DFT results

HfPtS3Te (space group P3m1) / TPSS / 50th-percentile optical transition energy: 2.813 eV